indium gallium oxide (amorphous, 3 In per 1 Ga), O atom (bonded to 2 In and 1 Ga at 1.94 to 2.12 Å), melt-quench model no. 4, without defects | DFT-r2SCAN (remark: such values missed their lab check; a learned potential made the glass) | ¹⁷O quadrupolar coupling constant C_Q: 4.82 MHz | quadrupole asymmetry parameter η: 0.68
interstitial N2 molecule in a-InGaZnO of composition In:Ga:Zn = 2:1:2, next to a void, where at charge 0 it settles as molecular N2, one N forming a 2.34 Å bond to Zn and the other lacking metal bonds, Fermi level at the bottom of the conduction band, N2 gas as the reference state | DD-PBE0 (remark: a learned potential made the glass; not checked against measurements; without dispersion; one site in one model) | E_f (q = 0): 1.65 eV
coherent, periodic multilayer of rock-salt-type MgO and BeO with layers parallel to (111), period of 5 + 1 cation planes, relaxed to zero stress, C2/m, pseudocubic frame with a ≤ b ≤ c | DFT-PBEsol (remark: the same calculation in PBEsol on the r2SCAN+rVV10 structure missed its lab check) | high-frequency dielectric constant along a: 3.15 | ion-clamped dielectric constant along b: 3.15 | c-axis electronic dielectric constant: 3.15
3-layer stack of H-MoTe2 in AbA CaC AcA stacking, site order: bottom to top, uppercase = anion | r2SCAN+rVV10 (remark: not checked against measurements) | interlayer binding energy per unit area per interface: 21.95 meV Å⁻² | dipole potential step (upper vacuum relative to lower vacuum): 51.9 mV | out-of-plane polarization P_2D (positive upward): 0.460 pC/m
Si0.5Ge0.5(100)-(2×1) surface, each dimer atom capped by one H, etch step (*Ge)2SiF2 + HF(g) + H2O(g) → (*Ge)SiF3 + *GeH + H2O(g) (HF breaking the Si-Ge back bond, with H2O as the proton's relay; once the site has reacted with 1 HF), initial first coordination shell of one Si: F at 1.60, 1.60 Å and Ge at 2.37, 2.37 Å, in-plane cell area 1.22 nm² | ωB97M-V//r2SCAN+rVV10 with a CCSD(T) cluster correction (remark: r2SCAN+rVV10 missed its lab check on barriers; a higher saddle may lie on the way; one random arrangement of the alloy; the saddle covers only a later part of the step; the saddle covers only part of the step) | reverse activation energy from the adsorbed products: 1.82 eV
gaseous Ti(OMe)4, name: tetramethoxotitanium | ωB97M-V//ωB97X-D3(BJ) (remark: not checked against measurements) | vertical ionisation energy (VIE): 9.78 eV | adiabatic ionisation potential (AIP): 8.85 eV | EA (adiabatic): 0.50 eV | vertical detachment energy of the anion: 1.36 eV
single Rh atom on suspended pristine single-layer 1H-MoS2, 6% biaxial tension applied | RPBE on r2SCAN+rVV10 geometries (remark: the same calculation in r2SCAN+rVV10 missed its lab check) | E_sheet + E_free atom − E_sheet+atom at the most stable site: 2.50 eV | relative energy of the permeation transition state (reference: isolated atom): -1.28 eV
gas-phase dissociative ionization e⁻ + TaF5(SMe2) → TaF4(SMe2)⁺ + F + 2 e⁻ | PBE0-D3(BJ)//ωB97X-D3(BJ) (remark: not checked against measurements) | thermodynamic threshold (T = 0 K): 12.38 eV